Calculated properties

| Formula | Symmetry | Functional | Energy offset between the first and second valence bands [eV] |
|---|---|---|---|
| AlCaAsO | P6_3mc, hexagonal | r²SCAN | 0.00 |